First-principles data

Within PBE0-D3(BJ)//ωB97X-D3(BJ), the gas-phase ligand exchange Rh(C2H4)2Cp + Al(CH3)3 → Rh(C2H4)2(CH3) + Al(CH3)2Cp (remark: not checked against measurements) is found to have a heat of reaction ΔH at 298 K of 120.8 kJ/mol.

the gas-phase reaction Al(Me-amd)(CH3)2 → Al(CH3NC(CH2)NCH3)(CH3) + CH4 (Me-amd: N,N'-dimethylacetamidinate) was studied in r²SCAN+rVV10//PBE0-D3(BJ) (remark: not checked against measurements), where its ΔH_rxn at 298 K equals 138.2 kJ/mol.